First-principles data

Q: What does ωB97M-V//ωB97X-D3(BJ) give for the gas-phase dissociative electron attachment e⁻ + GeH3Et → GeH2Et⁻ + H (remark: not checked against measurements)?
A: The thermodynamic threshold energy at 0 K is 2.09 eV.

Task: estimate the RPBE + Boltzmann transport result for orthorhombic intermetallic ZrAu3 [Pmmn] (with lattice parameters ordered a < b) (remark: the same calculation in r2SCAN missed its lab check).
Answer: electron mean free path in the a direction at 295 K, as the ρλ product over the electron-phonon resistivity 4.91 nm, EMFP at 295 K, ∥ b (ρλ product / phonon-limited resistivity) 4.42 nm, EMFP at 295 K, ∥ c (ρλ product / phonon-limited resistivity) 4.49 nm, electron mean free path along [100], weighted by contribution to the current, at 295 K 5.23 nm, electron mean free path along [010], weighted by contribution to the current, at 295 K 4.97 nm and λ_e along c (current-weighted, T = 295 K) 4.90 nm

Task: estimate the PBEsol ΔSCF on HSE06 geometries result for a Si atom (bonded to 1 H at 1.65 Å, 3 Si at 2.33 to 2.34 Å and 1 Ge at 2.56 Å; bonded to the added H; 8.5 Å into the Si0.75Ge0.25 from the interface) at interstitial H (charge -1; 8.5 Å into the Si0.75Ge0.25 from the interface) in a stack of SiO2/Si0.75Ge0.25(110) system with the in-plane lattice parameter fixed to that of Si (remark: atoms' shifts narrowly missed their lab check; one small model of the interface; the frozen core made Si's shifts 12% too large in test molecules).
Answer: E_B(Si 2p) − ⟨E_B⟩(Si 2p inside defect-free Si0.75Ge0.25) -0.41 eV, initial-state term of the Si 2p XPS chemical shift, measured from the mean peak position within the Si0.75Ge0.25 layer of the defect-free model -0.44 eV and screening part of ΔBE(Si 2p) vs. avg. BE inside defect-free Si0.75Ge0.25 0.03 eV

Q: What does HSE06 on r²SCAN geometries give for the O atom (of those within 4 Å) whose 1s level changes most at an O vacancy holding one H (charge -1; with two electrons trapped on metals) in amorphous In-Ga-O with In:Ga = 1:5 (remark: such values missed their lab check; a learned potential made the glass; some sites include a lasting rearrangement of the glass; most sites are probably less stable than at charge +1)?
A: The mean absolute ¹⁷O NQCC (C_Q) of 6 oxygen sites is 4.61 MHz, the lowest absolute value of C_Q(¹⁷O) across 6 sites is 3.38 MHz, the maximum magnitude of the ¹⁷O quadrupolar coupling constant C_Q over 6 sites is 6.23 MHz and the 1σ spread in the magnitude of C_Q(¹⁷O) across 6 sites is 1.28 MHz.